| Formula | Case | Method | Remark | Stable defect charge at EF − EV = 0, with EV that of Al0.25Ga0.75N [e] | Stable charge state at the CBM of Al0.25Ga0.75N [e] |
|---|---|---|---|---|---|
| vacant N site near the interface of Si3N4 on both polar faces of Al0.25Ga0.75N | 5.3 Å into the amorphous Si3N4 from interface 2, the N face, (000-1), of Al0.25Ga0.75N against Si3N4, at a site bonded to 3 Si | r2SCAN | one site in one model; shallow levels aren't counted; includes a wider rearrangement of the stack | 3 | 1 |
| interstitial H in the near-interface region of the Al2O3/Al0.25Ga0.75N(0001) system | 4.6 Å into the Al0.25Ga0.75N from interface 1, the Ga face, (0001), of Al0.25Ga0.75N against Al2O3, bonded to 1 N at charge +1, bonded to 1 Al + 2 Ga at charge -1 | r2SCAN | one site in one model; shallow levels aren't counted; its depth differs with its charge | 1 | -1 |